Calculated properties

We ran EAM (force field) on Mg₂Pb (dimagnesium plumbide) (P-3m1, no. 164) (remark: doubtful: it relaxed to a cell whose proportions differ from the given one's by over 8%) and found that its Hill shear modulus is 13.48 GPa, its VRH Young's modulus is 36.13 GPa, its elastic stiffness c11 is 60.92 GPa, its elastic stiffness c12 is 29.75 GPa, its elastic stiffness c13 is 23.62 GPa and its elastic stiffness c33 is 62.97 GPa. In the lab, Mg2Pb (Fm-3m) shows a shear modulus of 28.3 GPa and a Young's modulus of 68.2 GPa.

When Ca₂TiMnO₆ (Fm-3m, no. 225) (with the lattice vectors of Sr₂TiMnO₆) is calculated with SevenNet-0 (machine-learned potential), the Hill shear modulus is 74.64 GPa, the VRH Young's modulus is 188.0 GPa, the elastic stiffness c11 is 225.7 GPa, the elastic stiffness c12 is 82.23 GPa, the elastic stiffness c44 is 76.63 GPa and the isotropic Poisson ratio (VRH) is 0.259.

When MgO (F-43m) is calculated with MACE-MPA-0 (machine-learned potential), the Hill shear modulus is 51.21 GPa, the VRH Young's modulus is 133.6 GPa, the elastic stiffness c11 is 146.9 GPa, the elastic stiffness c12 is 96.92 GPa, the elastic stiffness c44 is 82.41 GPa and the isotropic Poisson ratio (VRH) is 0.304. In the lab, MgO (Fm-3m) shows a Young's modulus of 310 GPa (ceramic, typical value). In the lab, MgO (cubic, Fm-3m) shows a Poisson's ratio of 0.18. In the lab, MgO (periclase, Fm-3m) shows a shear modulus of 131 GPa (298 K, isotropic aggregate (VRH)).

When CuAlOSe (R3m, no. 160) is calculated with SevenNet-0 (machine-learned potential) (remark: doubtful: it relaxed to a cell whose proportions differ from the given one's by over 8%), the Hill shear modulus is 9.94 GPa, the VRH Young's modulus is 28.80 GPa, the elastic stiffness c11 is 135.0 GPa, the elastic stiffness c12 is 74.93 GPa, the elastic stiffness c13 is 74.58 GPa and the elastic stiffness c33 is 115.9 GPa.

We ran rev-vdW-DF2 on AuBr (P42/ncm) and found that its Hill shear modulus is 7.43 GPa, its VRH Young's modulus is 19.58 GPa, its elastic stiffness c11 is 28.05 GPa, its elastic stiffness c12 is 18.61 GPa and its elastic stiffness c13 is 12.99 GPa.

We ran PET-OMat-S (machine-learned potential) on RbRu₂O₆ (Fd-3m, no. 227) and found that its Hill shear modulus is 74.15 GPa, its VRH Young's modulus is 183.3 GPa, its elastic stiffness c11 is 203.1 GPa, its elastic stiffness c12 is 71.92 GPa, its elastic stiffness c44 is 80.47 GPa and its isotropic Poisson ratio (VRH) is 0.236.

When ordered In₀.₅GaAl₀.₅O₃ (R3, no. 146) is calculated with MACE-MPA-0 (machine-learned potential), the Hill shear modulus is 83.65 GPa, the VRH Young's modulus is 217.8 GPa, the elastic stiffness c11 is 335.5 GPa, the elastic stiffness c12 is 155.0 GPa, the elastic stiffness c13 is 103.8 GPa and the elastic stiffness c33 is 275.9 GPa.

We ran PET-MAD-S 1.6 (machine-learned potential) on ordered Sn₀.₂₅Si₀.₇₅ (P-4m2, no. 115) (with the lattice vectors of GeSi₃) and found that its Hill shear modulus is 39.02 GPa, its VRH Young's modulus is 105.8 GPa, its elastic stiffness c11 is 183.3 GPa, its elastic stiffness c12 is 81.00 GPa, its elastic stiffness c13 is 103.6 GPa and its elastic stiffness c33 is 157.0 GPa.

We ran PET-OMAD-S+D3(BJ) (machine-learned potential) on ZrSSe (P3m1, no. 156) and found that its Hill shear modulus is 32.19 GPa, its VRH Young's modulus is 78.60 GPa, its elastic stiffness c11 is 123.1 GPa, its elastic stiffness c12 is 27.70 GPa, its elastic stiffness c13 is 18.10 GPa and its elastic stiffness c33 is 67.91 GPa.

We ran Stillinger-Weber (force field) on ordered HgS₀.₅Se₀.₅ (P3m1, no. 156) and found that its Hill shear modulus is 21.29 GPa, its VRH Young's modulus is 57.06 GPa, its elastic stiffness c11 is 89.76 GPa, its elastic stiffness c12 is 46.86 GPa, its elastic stiffness c13 is 42.13 GPa and its elastic stiffness c33 is 93.53 GPa.

When ordered ZnS₀.₃₇₅Se₀.₃₇₅Te₀.₂₅ (P3m1, no. 156) is calculated with Stillinger-Weber (force field), the Hill shear modulus is 35.76 GPa, the VRH Young's modulus is 94.70 GPa, the elastic stiffness c11 is 157.5 GPa, the elastic stiffness c12 is 77.10 GPa, the elastic stiffness c13 is 56.24 GPa and the elastic stiffness c33 is 124.2 GPa.

We ran MACE-MPA-0+D3(BJ) (machine-learned potential) on InAlO3 (R-3c) and found that its Hill shear modulus is 56.21 GPa, its VRH Young's modulus is 153.4 GPa, its elastic stiffness c11 is 303.9 GPa, its elastic stiffness c12 is 246.0 GPa, its elastic stiffness c13 is 89.62 GPa and its elastic stiffness c33 is 282.6 GPa.

We ran MACE-MPA-0 (machine-learned potential) on ZrSiN₂O (Cm, no. 8) and found that its Hill shear modulus is 50.85 GPa, its VRH Young's modulus is 127.7 GPa, its isotropic Poisson ratio (VRH) is 0.255, its speed of sound (longitudinal, polycrystalline) is 6.494 km s⁻¹, its v_t (polycrystal) is 3.724 km s⁻¹ and its Debye temperature derived from elastic moduli is 501.7 K.

When Nb (Im-3m) is calculated with MEAM (force field), the Hill shear modulus is 31.96 GPa, the VRH Young's modulus is 90.32 GPa, the elastic stiffness c11 is 243.1 GPa, the elastic stiffness c12 is 138.2 GPa, the elastic stiffness c44 is 22.66 GPa and the isotropic Poisson ratio (VRH) is 0.413. In experiments on Nb (Im-3m), the shear modulus is 37.5 GPa (bcc, polycrystal, 298 K), the Young's modulus is 104.9 GPa (bcc), the C11 is 247.4 GPa (bcc, single crystal, ultrasonic), the C12 is 139 GPa (bcc, single crystal), the C44 is 28.4 GPa (bcc) and the Poisson's ratio is 0.38 (bcc, 293 K).

When ordered In₀.₆Al₀.₄As (Imm2, no. 44) is calculated with MACE-MPA-0 (machine-learned potential), the Hill shear modulus is 25.40 GPa, the VRH Young's modulus is 66.95 GPa, the isotropic Poisson ratio (VRH) is 0.318, the Vickers hardness (empirical model) is 3.835 GPa, the speed of sound (longitudinal, polycrystalline) is 4.470 km s⁻¹ and the v_t (polycrystal) is 2.308 km s⁻¹.

We ran rigid-ion Morse (force field) on ordered Sn₀.₄Si₀.₆O₂ (C2, no. 5) and found that its Hill shear modulus is 16.69 GPa, its VRH Young's modulus is 45.10 GPa, its isotropic Poisson ratio (VRH) is 0.351, its speed of sound (longitudinal, polycrystalline) is 6.132 km s⁻¹, its v_t (polycrystal) is 2.938 km s⁻¹ and its Debye temperature derived from elastic moduli is 325.5 K.

We ran MACE-MPA-0+D3(BJ) (machine-learned potential) on InGaSb2 (P3m1) and found that its Hill shear modulus is 21.41 GPa, its VRH Young's modulus is 55.97 GPa, its elastic stiffness c11 is 77.38 GPa, its elastic stiffness c12 is 38.73 GPa, its elastic stiffness c13 is 27.09 GPa and its elastic stiffness c33 is 94.74 GPa.

When CaVCrO₄ (Imma, no. 74) is calculated with PET-OMat-S (machine-learned potential), the Hill shear modulus is 31.49 GPa and the VRH Young's modulus is 88.24 GPa.

We ran PET-OMAD-S (machine-learned potential) on ordered Hf₀.₅Zr₀.₅N (P4/mmm, no. 123) and found that its Hill shear modulus is 145.6 GPa, its VRH Young's modulus is 366.9 GPa, its elastic stiffness c11 is 437.2 GPa, its elastic stiffness c12 is 224.8 GPa, its elastic stiffness c13 is 101.7 GPa and its elastic stiffness c33 is 564.8 GPa.

We ran PET-OMat-S+D3(BJ) (machine-learned potential) on BiSbSe₂Te (R3m, no. 160) and found that its Hill shear modulus is 16.40 GPa, its VRH Young's modulus is 42.02 GPa, its elastic stiffness c11 is 65.55 GPa, its elastic stiffness c12 is 17.93 GPa, its elastic stiffness c13 is 25.66 GPa and its elastic stiffness c33 is 32.46 GPa.

When LiLaCdP2 (Pmmm) is calculated with GGA-PBEsol, the Hill shear modulus is 39.30 GPa, the VRH Young's modulus is 99.41 GPa, the isotropic Poisson ratio (VRH) is 0.265, the speed of sound (longitudinal, polycrystalline) is 4.704 km s⁻¹, the v_t (polycrystal) is 2.661 km s⁻¹ and the Debye temperature derived from elastic moduli is 329.3 K.

We ran MACE-MPA-0 (machine-learned potential) on ordered Sc₀.₅Al₀.₅N (P3m1, no. 156) and found that its Hill shear modulus is 57.90 GPa, its VRH Young's modulus is 155.2 GPa, its elastic stiffness c11 is 266.5 GPa, its elastic stiffness c12 is 121.0 GPa, its elastic stiffness c13 is 123.6 GPa and its elastic stiffness c33 is 201.1 GPa.

When rocksalt lead(II) selenide (Fm-3m, no. 225) is calculated with PET-MAD-S 1.6 (machine-learned potential), the Hill shear modulus is 22.01 GPa, the VRH Young's modulus is 57.20 GPa, the elastic stiffness c11 is 111.7 GPa, the elastic stiffness c12 is 15.48 GPa, the elastic stiffness c44 is 12.24 GPa and the isotropic Poisson ratio (VRH) is 0.299. In experiments on it, the shear modulus is 25.4 GPa, the Young's modulus is 66.9 GPa (clausthalite), the C11 is 124 GPa (300 K), the C12 is 19.7 GPa (rock salt, 77.4 K), the C44 is 16 GPa (cubic) and the Poisson's ratio is 0.29 (300 K, from measured sound speeds, ultrasonic pulse-echo).

When AgBiO2 (R-3m) is calculated with r²SCAN, the Hill shear modulus is 18.93 GPa, the VRH Young's modulus is 53.39 GPa, the elastic stiffness c11 is 126.2 GPa, the elastic stiffness c12 is 63.47 GPa and the elastic stiffness c13 is 86.65 GPa.

When B₂NP (P-6m2, no. 187) is calculated with rev-vdW-DF2 (remark: doubtful), the Hill shear modulus is 44.02 GPa, the VRH Young's modulus is 113.8 GPa, the elastic stiffness c11 is 438.9 GPa, the elastic stiffness c12 is 228.7 GPa, the elastic stiffness c13 is 0.19 GPa and the elastic stiffness c33 is 33.19 GPa.

We ran r2SCAN+rVV10 on Hf₃NbO₈ (Pm-3m, no. 221) and found that its Hill shear modulus is 121.4 GPa, its VRH Young's modulus is 318.9 GPa, its elastic stiffness c11 is 582.7 GPa, its elastic stiffness c12 is 135.2 GPa, its elastic stiffness c44 is 78.64 GPa and its isotropic Poisson ratio (VRH) is 0.313.

We ran rVV10 on Sr2TiSnO6 (P4/mmm) and found that its Hill shear modulus is 96.87 GPa and its VRH Young's modulus is 241.5 GPa.

We ran GGA-PBEsol on PbZnS2 (R-3m) and found that its Hill shear modulus is 32.12 GPa, its VRH Young's modulus is 85.39 GPa, its elastic stiffness c11 is 112.1 GPa, its elastic stiffness c12 is 65.05 GPa, its elastic stiffness c13 is 65.06 GPa and its elastic stiffness c33 is 138.6 GPa.

When InBNP (P-6m2, no. 187) is calculated with rVV10, the Hill shear modulus is 24.45 GPa, the VRH Young's modulus is 65.01 GPa, the elastic stiffness c11 is 294.3 GPa, the elastic stiffness c12 is 161.3 GPa and the elastic stiffness c13 is 5.21 GPa.

We ran SevenNet-l3i5 (machine-learned potential) on SnTiSi₂O₈ (I-4m2, no. 119) and found that its Hill shear modulus is 81.55 GPa, its VRH Young's modulus is 217.4 GPa, its elastic stiffness c11 is 373.9 GPa, its elastic stiffness c12 is 89.29 GPa, its elastic stiffness c13 is 155.1 GPa and its elastic stiffness c33 is 420.6 GPa.

When CdO (F-43m) is calculated with MACE-MPA-0 (machine-learned potential), the Hill shear modulus is 17.81 GPa, the VRH Young's modulus is 50.09 GPa, the energy relative to the rock-salt phase is 21.76 meV/atom, the isotropic Poisson ratio (VRH) is 0.406, the speed of sound (longitudinal, polycrystalline) is 4.254 km s⁻¹ and the v_t (polycrystal) is 1.689 km s⁻¹.

When LaLuAl₂O₆ (P4/mmm, no. 123) is calculated with SevenNet-l3i5+D3(BJ) (machine-learned potential), the Hill shear modulus is 115.8 GPa, the VRH Young's modulus is 292.7 GPa, the elastic stiffness c11 is 327.4 GPa, the elastic stiffness c12 is 157.3 GPa, the elastic stiffness c13 is 138.4 GPa and the elastic stiffness c33 is 335.0 GPa.